Q: What does TM give for Hf$_2$TaGe$_2$ (P4/mbm, No. 127)?
A: The density of states N(E) averaged over approximately E$_F$ ± 0.4 eV is 0.432 states/eV per atom.

Q: What does revTPSS give for Ti4GeC2Bi (P-6m2)?
A: The density of states N(E) averaged over approximately E$_F$ ± 0.4 eV is 0.604 states/eV per atom.